DFT results

With PBEsol, we obtain for a neutral vanadium-site vacancy (v_V) in CoGaIrV [F-43m, no. 216] (32-atom supercell, referenced to the pure elements) an E_form of 1.89 eV.
Calculations on a neutral carbon-site vacancy (V_C) in C2Cr3Ga [P63/mmc, no. 194] (48-atom supercell, referenced to the pure elements) with BEEF-vdW (remark: doubtful: it includes the strain energy of another functional's geometry) yield an E_form of 0.68 eV.
With r²SCAN+SOC, we obtain for a neutral N interstitial in SrCu3 [C2/m] (36-atom cell, Sr-rich) (remark: doubtful: it includes the strain energy of another functional's geometry) an E_form of -0.48 eV.
Calculations on a neutral nitrogen-site vacancy (V_N) (6-fold site) in N5Zr4 [C2/m, no. 12] (supercell size: 27 atoms, chemical potential limit: N-rich) with r²SCAN+SOC yield an E_form of 4.14 eV.